Computed values

Q: What does ωB97M-V//ωB97X-D3(BJ) give for F⁺ fragment ion production via e⁻ + SiFBrI2 → SiBrI2 + F⁺ + 2e⁻ in the gas phase (remark: not checked against measurements)?
A: The thermochemical threshold at 0 K is 23.69 eV.

Q: What does LAK on r2SCAN geometries give for a Ga atom (neighbours O at 1.89, 1.91, 1.92, 1.93 and 2.13 Å; nearest metal Zn at 2.78 Å; 4.65 Å from the defect) at an O vacancy (charge +1; the missing O was bonded to 3 Ga; nearest metals Ga at 1.8 Å, Ga at 2.0 Å, Ga at 2.3 Å, Ga at 3.2 Å and Ga at 3.7 Å) in amorphous GaZnO_x (Ga/Zn = 5/1) (remark: not checked against measurements; a learned potential made the glass; the isotropic part lacks core polarization; this form is never the stable one in HSE06)?
A: The ⁶⁹Ga isotropic HFC constant is 57.9 MHz, the principal ⁶⁹Ga hyperfine coupling constant of smallest magnitude is 55.0 MHz, the intermediate-magnitude ⁶⁹Ga A-tensor principal component is 55.2 MHz and the ⁶⁹Ga hyperfine tensor eigenvalue of greatest magnitude is 63.7 MHz.

Q: What does PBEsol ΔSCF on r2SCAN+rVV10 geometries give for a surface Al atom (bonded to 6 Ru and 3 Al, and to Cl of the adsorbate; level with the adsorbate-free surface's top heavy atom; one of 2 alike) beside reacted GaCl3 (split into ClGa (on Ru) and 2 × Cl (on Al and Ru)) on bare (110) face of RuAl (coverage 1.00 per nm²) (remark: its lab check passed, but had no case like this; other products may be lower)?
A: The ΔE_B(Al 2p3/2) relative to the substrate line is 0.64 eV.

Task: estimate the PBEsol (partly with r2SCAN force constants) + T-matrix and Boltzmann transport result for a Mg interstitial (Mg_i) in cubic boron nitride (space group F-43m, cubic) (charge +2, no free-carrier scattering) (remark: the same calculation in r2SCAN missed its lab check on dopants that give free carriers; the defect's scattering is probably a little low; from a small supercell, whose images affect the defect strongly).
Answer: threshold defect concentration (10% decrease in lattice thermal conductivity κ_lat, 300 K) 2.6e+18 cm^-3 and threshold defect concentration (50% decrease in lattice thermal conductivity κ_lat, 300 K) 4e+19 cm^-3

Task: estimate the DFT-r2SCAN result for an H atom (neighbours Zn at 1.68 Å (which has 3 O), Zn at 1.75 Å (3 O); nearest O at 2.90 and 2.93 Å) at an O vacancy holding one H (charge 0; as H on metal; the missing O was bonded to 1 Ga and 2 Zn; nearest metals Zn at 1.8 Å, Zn at 2.1 Å, Zn at 2.7 Å, Zn at 2.8 Å and Ga at 2.8 Å) in amorphous GaZnO_x (Ga/Zn = 1/5) (remark: a learned potential made the glass; the structure isn't a minimum in HSE06; this form is never the stable one in HSE06).
Answer: N_s↑ − N_s↓ in the atom's PAW sphere 0.002 electrons

Task: estimate the DFT-r2SCAN result for a Zn atom (bonded to 4 O; 3.29 Å from the defect) at an O vacancy holding one H (charge -1; as H on metal; the missing O was bonded to 1 In, 2 Ga and 1 Zn; nearest metals Zn at 1.8 Å, In at 2.2 Å, Ga at 2.4 Å, Ga at 3.1 Å and Zn at 3.4 Å) in amorphous oxide with a metal composition of In:Ga:Zn = 1:2:1 (remark: not checked against measurements; a learned potential made the glass; it may ionize in a larger cell; metals trap two of the electrons, and in HSE06 such forms are almost never as stable as charge +1; without the cell's charged background, about 0.2 eV higher per unit of positive charge; with the core hole its sign may differ).
Answer: initial-state Zn 1s core-level shift (CLS) from the mean Zn binding energy in the defect-free film 0.03 eV and initial-state zinc 1s core-electron binding energy minus that of the same atom without the defect 0.46 eV

Task: estimate the HISS result for O interstitial in amorphous Ga2O3 (at a site where it rests at charge 0 as a peroxide ion, with O bonded to Ga at 2.07 Å, Ga at 2.08 Å, and O bonded to Ga at 1.92 Å, Ga at 1.96 Å, Fermi level at the conduction band minimum, against ½O2) (remark: a learned potential made the glass; not checked against measurements, and a related check on crystals missed; a single hole may be bound too weakly; one site in one model).
Answer: defect formation energy, q = -1 -0.99 eV

Task: estimate the r2SCAN+rVV10 result for PH3 adsorbed on dehydrated a-SiO2 with strained, exposed Si sites and a free OH density of 1.4 nm⁻² (coverage 0.69 per nm², intact) (remark: one small patch, and a learned potential made the glass; the surface is metastable, as it has a lower form).
Answer: net Bader charge of the adsorbate 0.10 e and VL shift upon adsorption -0.88 eV

Task: estimate the harmonic transition-state theory on RPBE//rev-vdW-DF2 result for the elementary step RuCl2(ads) + H(ads) → RuCl(ads) + HCl(ads) on CsCl-type RuSi(110) with Ru/Si termination.
Answer: base-10 logarithm of the per-site forward rate constant in s⁻¹ at 200 °C and unit coverages -2.3, base-10 logarithm of the per-site forward rate constant in s⁻¹ at 300 °C and unit coverages 0.5, base-10 logarithm of the per-site forward rate constant in s⁻¹ at 400 °C and unit coverages 2.4 and log₁₀(k_−1/s⁻¹), reverse step, per site with θ = 1 for each reacting adsorbate, T = 300 °C 7.5

Task: estimate the LAK ΔSCF on r2SCAN geometries result for an O atom (bonded to 2 Hf at 2.09 to 2.72 Å and 3 Mo at 2.12 to 2.16 Å; 1.4 Å outside the electrode's outer plane) in a stack of monoclinic HfO2(010) between Mo(110) electrodes (remark: atoms' shifts narrowly missed their lab check; one small model of the interface; the shift's zero is unsure by a few tenths of an eV).
Answer: O 1s peak shift towards higher binding energy from the average position in monoclinic HfO2(010) at 3 to 5.5 Å from the metal surface -0.11 eV

Task: estimate the CCSD(T)//ωB97X-D3(BJ) result for the gas-phase dissociative ionization e⁻ + AlMe(nBu) → Al(nBu)⁺ + CH3 + 2 e⁻ (remark: not checked against measurements).
Answer: thermochemical threshold at 0 K 9.17 eV

Task: estimate the B2GP-PLYP-D3(BJ)//ωB97X-D3(BJ) result for the reaction TaClBr(g) → TaBr(g) + Cl(g) (remark: not checked against measurements; includes a large, rough spin-orbit shift; a ground state's spin is unsure; spin-contaminated).
Answer: BDE at 0 K 5.19 eV

Task: estimate the r2SCAN + Boltzmann transport with a constant relaxation time result for orthorhombic V3CAs (space group Cmcm, orthorhombic) (r2SCAN structure, axes a < c < b) (remark: this method missed its lab check on Hall coefficients for a constant mean free path).
Answer: ordinary R_H at 295 K (H ∥ a, low-field limit, negative if electron-like) -2.46 ×10⁻¹⁰ m³/C, weak-field ordinary Hall coefficient at 295 K with the magnetic field along the b axis -0.522 ×10⁻¹⁰ m³/C, low-field ordinary Hall coefficient R_H at 295 K for B ∥ c -3.13 ×10⁻¹⁰ m³/C and direction-averaged initial slope dρ_H/dB of the ordinary Hall resistivity at 295 K (negative if electron-like) -2.04 ×10⁻¹⁰ m³/C

Task: estimate the transition-state theory on r2SCAN+rVV10 result for MoOF4 adsorbed on a full inhibitor layer of (dimethylamino)trimethylsilane (bound by SiMe3(NMe2) + H* → SiC3H9* + C2H7N; 2.7 per nm²) on a-Al2O3 slab with 7.2 surface OH per nm² (1.11 nm² cell, gas at 10 Pa) (remark: not checked against measurements; one patch of a glass that a learned potential made; the slab has a lower form; with estimated vibrations).
Answer: log10 of the equilibrium fractional coverage by the intact molecule at 400 °C, ignoring reactions -7.2

Q: What does a collision-limit estimate on r2SCAN-D4//PBE0-D3(BJ) give for the gas-phase reaction ZnMe(NHEt) → ZnMe + NHEt (remark: not checked against measurements)?
A: The common logarithm of an upper bound on the high-pressure-limit rate constant in s⁻¹ at 200 °C is -15.3, the common logarithm of an upper bound on the high-pressure-limit rate constant in s⁻¹ at 300 °C is -9.5 and the common logarithm of an upper bound on the high-pressure-limit rate constant in s⁻¹ at 400 °C is -5.4.

Q: What does HSE06 (partly with r2SCAN force constants) + T-matrix and Boltzmann transport give for Cd on Si's site in 4H-SiC (space group P63mc) (4H polytype, hexagonal (h) Si site, charge -2, no free-carrier scattering, 1e20 defects/cm³) (remark: the same calculation in r2SCAN missed its lab check on dopants that give free carriers; the defect's scattering is probably a little low; from a small supercell, whose images affect the defect strongly)?
A: The 300 K lattice thermal conductivity k_⊥c is 176 W/m-K and the lattice thermal conductivity along the c axis at 300 K is 153 W/m-K.